Simulation summary

Formula	Symmetry	Case	measured	Method	Theoretical electronic band gap [eV]
Cu4 In1 Zn1	F-43m	lattice parameters set to MgCu4In values	-	DFT (LDA)	0.00
Hf1 Pd1	P4/nmm	(110) in-plane biaxial strain of +3%, no out-of-plane cell relaxation	-	optB88-vdW	0.00
Al5 C4 Zr1	P3m1	-	-	rev-vdW-DF2	0.00
zirconium disulfide	R-3m	-	ZrS2 (P-3m1): band gap 1.82 eV	HSE06+D3(BJ)	1.62
Br4 Pb1 Rb2	C2/m	lattice parameters set to Rb2PbI4 values	-	M05-2X	5.96
Nb1 Se1 Te1	P1	-	-	HSE06+D3(BJ)	0.00
O4 Pb1 Sr3	Pm-3m	-	-	HSE03	2.03
bromoform (CHBr3)	P63	pressurized to 3 GPa	-	DD-RSH-CAM	6.07
dolomite-type MgCdC2O6	R-3	-4.5% uniaxial strain along [11-20]	-	DFT-HSE06	5.68
CuSbSn	R-3m	-	-	MVS	0.00
BaIn2SnO6	R-3	-	-	DFT-PBEsol	2.44
S1 Te7 V2 W2	P3m1	biaxial ε∥ = -2%, (0001) plane	-	DFT-HSE06	0.00
Cu1 Ru2 Ti3	I4/mmm	I4/mmm site ordering, fraction of unlike pairs = 67%	-	DFT-r2SCAN	0.00
B1 In4 Sb5	R-3m	-	-	DFT-HSE06	0.00
Co6 Hf7	R-3m	-	-	DFT-r2SCAN	0.00
Mg2TiSiN4	Pmn21	-	-	DFT-HSE06	4.07